Calculations on the reaction O-H* + O-Hf(NEtMe)3* → (O)2Hf(NEtMe)2* + HNEtMe (later ligand exchange; following O-H* + Hf(NEtMe)4 → O-Hf(NEtMe)3* + HNEtMe; the grafted Hf is bonded to one O of the surface) on OH-terminated amorphous SiO2 (4.1 OH/nm²) (surface cell area 1.45 nm²) with r2SCAN+rVV10 (remark: may be largely strain; one patch of a glass that a learned potential made) yield a Hf-O internuclear distance across the new bond in the optimized product structure of 2.01 angstrom.